Simulation summary

Ag3Cu2 in R-3m, Pt incorporated on the Ag sublattice (PtAg) (next to 12 Ag), on 1 of 21 sublattice sites by r²SCAN+rVV10+SOC -> D(E) averaged from about 0.4 eV below to about 0.4 eV above E_F 0.273 states/eV per atom
Ti5MnPt6 in Immm by BEEF-vdW -> D(E) averaged from about 0.4 eV below to about 0.4 eV above E_F 0.954 states/eV per atom, degree of spin polarisation around E_F -8.11 %, largest local spin magnetic moment μ_spin 3.467 Bohr magnetons
Zr5Te4 in I4/m, Sb incorporated on the Zr sublattice (SbZr) (12-fold site), on 1 of 15 sublattice sites by r2SCAN meta-GGA -> D(E) averaged from about 0.4 eV below to about 0.4 eV above E_F 0.556 states/eV per atom
La2FeZnC in P4/mmm, Ga incorporated on the Zn sublattice (GaZn), on 1 of 6 sublattice sites by HSE06 hybrid DFT (remark: doubtful: the cells may be in different spin or electronic states, so their differences needn't come from the stated change) -> D(E) averaged from about 0.4 eV below to about 0.4 eV above E_F 0.529 states/eV per atom, degree of spin polarisation around E_F 9.83 %, total spin magnetic moment of the cell 10.89 Bohr magnetons, largest local spin magnetic moment μ_spin 2.501 Bohr magnetons
ZrFe6Ge6 in P6/mmm, neutral Ge vacancy defect (VGe) (site 2 of 3), 39-atom supercell by r2SCAN meta-GGA (remark: not the ground state) -> D(E) averaged from about 0.4 eV below to about 0.4 eV above E_F 0.536 states/eV per atom, degree of spin polarisation around E_F -13.19 %, total spin magnetic moment of the cell 41.33 Bohr magnetons, largest local spin magnetic moment μ_spin 2.424 Bohr magnetons
Nb3TaVN5 in Cm by DFT (PBEsol) -> D(E) averaged from about 0.4 eV below to about 0.4 eV above E_F 0.184 states/eV per atom, mixing energy relative to Nb3V2N5 and Nb3Ta2N5 in the Cm structure 8.308 meV/atom
NiAgAl2 in P4/mmm, neutral Ni antisite on the Ag site (NiAg), 32-atom supercell by HSE06 hybrid DFT -> D(E) averaged from about 0.4 eV below to about 0.4 eV above E_F 0.226 states/eV per atom
MnAl12 in Im-3 by vdW-DF-cx -> D(E) averaged from about 0.4 eV below to about 0.4 eV above E_F 0.294 states/eV per atom
Ir2CoZn in Cm by DFT (PBEsol) -> D(E) averaged from about 0.4 eV below to about 0.4 eV above E_F 0.946 states/eV per atom, degree of spin polarisation around E_F -18.92 %, largest local spin magnetic moment μ_spin 1.701 Bohr magnetons
ZrPtGe in P6_3mc, Ga incorporated on the Ge sublattice (GaGe), on 1 of 12 sublattice sites by r²SCAN+SOC -> D(E) averaged from about 0.4 eV below to about 0.4 eV above E_F 0.157 states/eV per atom
Hf6ZrC3N4 in C2/m, neutral C self-interstitial (C_i), 42-atom supercell by mBEEF -> D(E) averaged from about 0.4 eV below to about 0.4 eV above E_F 0.240 states/eV per atom
Cu7GaSi2 in I4/mmm by r2SCAN meta-GGA -> D(E) averaged from about 0.4 eV below to about 0.4 eV above E_F 0.295 states/eV per atom